Simulation summary

At the r2SCAN+rVV10 level, a free-standing (011) film of 8 cation layers cut from polar orthorhombic (Pca21) HfO2 (polar axis c, with 2 H2O taken up on each face and 1 × (H⁺ taken off on the positive face and H⁺ added on the negative face) per 37 Å² cell) (remark: not checked against measurements; sensitive to the arrangement of H) shows a vacuum level at the polarization's positive face minus that at its negative face of 1.37 eV.
According to PBEsol on r2SCAN+rVV10 geometries, an isolated ZnO(0001) slab of 2 cation planes built from the P6_3mc wurtzite phase (2×2 cell, with 2 × (OH⁻ added on the positive face and H⁺ added on the negative face) per 36 Å² cell) (remark: not checked against measurements; sensitive to the arrangement of H) has a vacuum level at the polarization's positive face minus that at its negative face of -0.88 eV.
At the r2SCAN+rVV10 level, a free-standing (011) film of 8 cation layers cut from polar orthorhombic (Pca21) ZrO2 (polar axis c, at +3% biaxial strain, with 1 × (OH⁻ added on the positive face and H⁺ added on the negative face) per 40 Å² cell) (remark: not checked against measurements; sensitive to the arrangement of H) shows a vacuum level at the polarization's positive face minus that at its negative face of 1.68 eV.
At the PBEsol on r2SCAN+rVV10 geometries level, an isolated slab with 10 metal-atom layers built from bulk ferroelectric Pca21 Hf$_{0.5}$Zr$_{0.5}$O$_{2}$ in the (011) orientation (polar axis c, Hf and Zr in alternate planes, bare) (remark: not checked against measurements; it may have no barrier to the lower form; only metastable) shows a vacuum level at the polarization's positive face minus that at its negative face of -2.22 eV.